Computed values

With r2SCAN+rVV10, we obtain for H2 adsorbed on a full inhibitor layer of acetic acid (bound by AcOH + OH* → C2H3O2* + H2O; 3.4 per nm²) on non-crystalline SiO₂ with 4.1 surface OH groups per square nanometer (1.45 nm² cell) (remark: this method missed its lab check on layers' densities and losses; one patch of a glass that a learned potential made; the slab has a lower form) a molecular adsorption energy (negative if bound) of -0.10 eV.